Calculated properties

We ran DFT (PBEsol) on VFe3Se4 (P-43m) and found that its ΔHf is -0.28 eV/atom.

We ran DFT-LDA on Ba2PdPtTe2 (Pc) (remark: doubtful: it includes the strain energy of another functional's geometry) and found that its ΔHf is -1.16 eV/atom.

When FrCdCl3 (Pm-3m) is calculated with PET-MAD-S 1.6+D3(BJ) (machine-learned potential), the ΔHf is -1.87 eV/atom.

When Mn2CoNi9 (P-3m1) is calculated with MACE-MPA-0 (machine-learned potential), the ΔHf is -0.08 eV/atom.

When BiTlSe3 (R3m) is calculated with vdW-DF2, the ΔHf is -0.27 eV/atom.

When Ti3Mo3IrAl (R3) is calculated with r²SCAN+D3(BJ), the ΔHf is -0.44 eV/atom.

We ran r2SCAN meta-GGA on PbMgSSe (P-4m2) and found that its ΔHf is -0.95 eV/atom.

Experimentally, MgCN2 (R-3m) has a formation enthalpy of -61 kcal/mol (298 K). We ran rVV10 on MgCN2 (R-3m) (remark: doubtful: it includes the strain energy of another functional's geometry) and found that its ΔHf is -0.77 eV/atom.

When Ba4SbI2Cl3 (Cm) is calculated with DFT (PBEsol), the ΔHf is -2.03 eV/atom.

When Ru2AlSi (Fm-3m) is calculated with RPA@r²SCAN, the ΔHf is -0.67 eV/atom.

When PdAuO2 (P63/mmc) is calculated with HSE06 hybrid DFT (remark: doubtful: it includes the strain energy of another functional's geometry), the ΔHf is 0.37 eV/atom.

We ran r²SCAN+rVV10 on CaPt3Al2 (P6/mmm) and found that its ΔHf is -1.08 eV/atom.

We ran vdW-DF2 on NaPt2Te3 (R-3m) and found that its ΔHf is -0.43 eV/atom.

When Mg3Hf5Zr (Cm) is calculated with r2SCAN meta-GGA, the ΔHf is 0.04 eV/atom.

We ran TPSS on PdAu7 (Fm-3m) and found that its ΔHf is -0.04 eV/atom.

When ZrTiMo2N4 (Pmmm) is calculated with HSE06 hybrid DFT (remark: doubtful: it includes the strain energy of another functional's geometry), the ΔHf is -0.90 eV/atom.